Q: What does hybrid DFT (HSE06) give for a carbon monovacancy complexed with substitutional phosphorus on the silicon site (V_C–P_Si) in 3C-silicon carbide (charge-state-specific ground-state geometry) (remark: not checked against measurements)?
A: The shift of the defect formation energy on -1.5% hydrostatic volume change, q = +2, Fermi level pinned at the valence band maximum is -41 meV, the shift of the defect formation energy on +1.5% hydrostatic volume change, q = +2, Fermi level pinned at the valence band maximum is 29 meV, the formation energy shift for q = +2 at EF = EV under -2% in-plane biaxial strain on (001), energetically preferred orientation is 20 meV, the formation energy shift for q = +2 at EF = EV under +2% in-plane biaxial strain on (001), energetically preferred orientation is 300 meV, the formation enthalpy change of the defect in charge state +2 with uniaxial loading along [110] to -1% strain, preferred orientation, Fermi energy at the valence-band edge is 67 meV and the formation enthalpy change of the defect in charge state +2 with uniaxial loading along [110] to +1% strain, preferred orientation, Fermi energy at the valence-band edge is 43 meV.

Q: What does hybrid DFT (HSE06) give for substitutional tungsten on the gallium site (W_Ga) in 3C-gallium phosphide (charge-state-specific ground-state geometry) (remark: not checked against measurements)?
A: The shift of the defect formation energy on -1.5% hydrostatic volume change, q = +1, Fermi level pinned at the valence band maximum is 38 meV, the shift of the defect formation energy on +1.5% hydrostatic volume change, q = +1, Fermi level pinned at the valence band maximum is -35 meV, the formation energy shift for q = +1 at EF = EV under -2% in-plane biaxial strain on (001), energetically preferred orientation is 128 meV, the formation energy shift for q = +1 at EF = EV under +2% in-plane biaxial strain on (001), energetically preferred orientation is 76 meV, the formation enthalpy change of the defect in charge state +1 with uniaxial loading along [110] to -1% strain, preferred orientation, Fermi energy at the valence-band edge is 72 meV and the formation enthalpy change of the defect in charge state +1 with uniaxial loading along [110] to +1% strain, preferred orientation, Fermi energy at the valence-band edge is 19 meV.

Q: What does hybrid DFT (HSE06) give for N on O's site in cubic Y2O3 in Ia-3 (in its lowest form at each charge) (remark: not checked against measurements)?
A: The shift of the defect formation energy on -1.5% hydrostatic volume change, q = -1, Fermi level pinned at the valence band maximum is 57 meV, the shift of the defect formation energy on +1.5% hydrostatic volume change, q = -1, Fermi level pinned at the valence band maximum is -56 meV, the formation energy shift for q = -1 at EF = EV under -2% in-plane biaxial strain on (001), energetically preferred orientation is 33 meV, the formation energy shift for q = -1 at EF = EV under +2% in-plane biaxial strain on (001), energetically preferred orientation is -145 meV, the formation enthalpy change of the defect in charge state -1 with uniaxial loading along [110] to -1% strain, preferred orientation, Fermi energy at the valence-band edge is -2 meV and the formation enthalpy change of the defect in charge state -1 with uniaxial loading along [110] to +1% strain, preferred orientation, Fermi energy at the valence-band edge is -35 meV.

Task: estimate the DFT (PBEsol) result for substitutional scandium on the cobalt site (Sc_Co) in fluorite-type cobalt disilicide (remark: not checked against measurements).
Answer: change in defect formation energy at -1.5% volumetric strain under hydrostatic deformation 267 meV, change in defect formation energy at +1.5% volumetric strain under hydrostatic deformation -266 meV, formation energy relative to the unstrained crystal at -2% biaxial strain in the (001) plane, most stable orientation -46 meV, formation energy relative to the unstrained crystal at +2% biaxial strain in the (001) plane, most stable orientation -916 meV, change in defect formation energy at -1% strain under uniaxial stress along [100], most favorable orientation -162 meV and change in defect formation energy at +1% strain under uniaxial stress along [100], most favorable orientation -141 meV

Task: estimate the hybrid DFT (HSE06) result for a substitutional zinc atom complexed with a substitutional arsenic atom (Zn_Si–As_Si) in silicon-I (charge-state-specific ground-state geometry) (remark: the spin is unsure).
Answer: shift of the defect formation energy on -1.5% hydrostatic volume change, q = +1, Fermi level pinned at the valence band maximum 53 meV and shift of the defect formation energy on +1.5% hydrostatic volume change, q = +1, Fermi level pinned at the valence band maximum -54 meV

Task: estimate the hybrid DFT (HSE06) result for interstitial H next to interstitial O in InGaZnO4 in P2/m (with its cations ordered, in its lowest form at each charge) (remark: not checked against measurements).
Answer: shift of the defect formation energy on -1.5% hydrostatic volume change, q = -1, Fermi level pinned at the valence band maximum 211 meV, shift of the defect formation energy on +1.5% hydrostatic volume change, q = -1, Fermi level pinned at the valence band maximum -213 meV, formation energy at +2% (001) biaxial strain relative to the unstrained crystal, charge state -1, Fermi level at the valence band maximum -493 meV, formation energy change ΔE_form at the VBM for defect charge -1 (uniaxial stress ∥ [100], -1% strain) 68 meV and formation energy change ΔE_form at the VBM for defect charge -1 (uniaxial stress ∥ [100], +1% strain) -67 meV

Task: estimate the RPBE result for a substitutional copper atom (Cu_Co) in hcp cobalt (remark: this method missed its lab check).
Answer: change in defect formation energy at -1.5% volumetric strain under hydrostatic deformation 20 meV, change in defect formation energy at +1.5% volumetric strain under hydrostatic deformation -20 meV, strain-induced change in formation energy, (001) biaxial strain of -2% 32 meV, strain-induced change in formation energy, (001) biaxial strain of +2% -44 meV, change in defect formation energy at -1% strain under uniaxial stress along [100] 5 meV and change in defect formation energy at +1% strain under uniaxial stress along [100] -6 meV

Q: What does hybrid DFT (HSE06) give for substitutional zinc on the aluminum site (Zn_Al) in alpha-aluminum oxide (charge-state-specific ground-state geometry) (remark: the supercell may bias an open shell's anisotropy; not checked against measurements)?
A: The shift of the defect formation energy on -1.5% hydrostatic volume change, q = +1, Fermi level pinned at the valence band maximum is 109 meV, the shift of the defect formation energy on +1.5% hydrostatic volume change, q = +1, Fermi level pinned at the valence band maximum is -111 meV, the formation energy at -2% (001) biaxial strain relative to the unstrained crystal, charge state +1, Fermi level at the valence band maximum is 268 meV and the formation enthalpy change of the defect in charge state +1 with uniaxial loading along [100] to -1% strain, preferred orientation, Fermi energy at the valence-band edge is 50 meV.

Task: estimate the hybrid DFT (HSE06) result for a vacancy of O next to a vacancy of O in Si2N2O in Cmc21 (in its lowest form at each charge) (remark: not checked against measurements).
Answer: shift of the defect formation energy on -1.5% hydrostatic volume change, q = +2, Fermi level pinned at the valence band maximum -93 meV, shift of the defect formation energy on +1.5% hydrostatic volume change, q = +2, Fermi level pinned at the valence band maximum 65 meV, formation energy at -2% (001) biaxial strain relative to the unstrained crystal, charge state +2, Fermi level at the valence band maximum -564 meV, formation energy at +2% (001) biaxial strain relative to the unstrained crystal, charge state +2, Fermi level at the valence band maximum 196 meV, formation energy change ΔE_form at the VBM for defect charge +2 (uniaxial stress ∥ [100], -1% strain) -246 meV and formation energy change ΔE_form at the VBM for defect charge +2 (uniaxial stress ∥ [100], +1% strain) 212 meV

Task: estimate the hybrid DFT (HSE06) result for La on Hf's site in monoclinic HfO2 in P21/c (in its lowest form at each charge) (remark: not checked against measurements).
Answer: shift of the defect formation energy on -1.5% hydrostatic volume change, q = -1, Fermi level pinned at the valence band maximum 275 meV, shift of the defect formation energy on +1.5% hydrostatic volume change, q = -1, Fermi level pinned at the valence band maximum -283 meV, formation energy at -2% (001) biaxial strain relative to the unstrained crystal, charge state -1, Fermi level at the valence band maximum 566 meV, formation energy at +2% (001) biaxial strain relative to the unstrained crystal, charge state -1, Fermi level at the valence band maximum -544 meV, formation energy change ΔE_form at the VBM for defect charge -1 (uniaxial stress ∥ [100], -1% strain) 116 meV and formation energy change ΔE_form at the VBM for defect charge -1 (uniaxial stress ∥ [100], +1% strain) -124 meV

Task: estimate the hybrid DFT (HSE06) result for substitutional magnesium on the aluminum site complexed with substitutional boron on the aluminum site (Mg_Al–B_Al) in w-aluminum nitride (charge-state-specific ground-state geometry) (remark: not checked against measurements).
Answer: shift of the defect formation energy on -1.5% hydrostatic volume change, q = -1, Fermi level pinned at the valence band maximum -110 meV, shift of the defect formation energy on +1.5% hydrostatic volume change, q = -1, Fermi level pinned at the valence band maximum 102 meV, formation energy at -2% (001) biaxial strain relative to the unstrained crystal, charge state -1, Fermi level at the valence band maximum -18 meV, formation energy at +2% (001) biaxial strain relative to the unstrained crystal, charge state -1, Fermi level at the valence band maximum -52 meV, formation enthalpy change of the defect in charge state -1 with uniaxial loading along [100] to -1% strain, preferred orientation, Fermi energy at the valence-band edge -6 meV and formation enthalpy change of the defect in charge state -1 with uniaxial loading along [100] to +1% strain, preferred orientation, Fermi energy at the valence-band edge -23 meV

Q: What does DFT (PBEsol) give for Re on Ni's site in NiSi2 in Fm-3m (remark: not checked against measurements)?
A: The change in defect formation energy at -1.5% volumetric strain under hydrostatic deformation is 76 meV, the change in defect formation energy at +1.5% volumetric strain under hydrostatic deformation is -69 meV, the strain-induced change in formation energy, (001) biaxial strain of -2% is 124 meV, the strain-induced change in formation energy, (001) biaxial strain of +2% is -5 meV, the change in defect formation energy at -1% strain under uniaxial stress along [100] is 14 meV and the change in defect formation energy at +1% strain under uniaxial stress along [100] is -2 meV.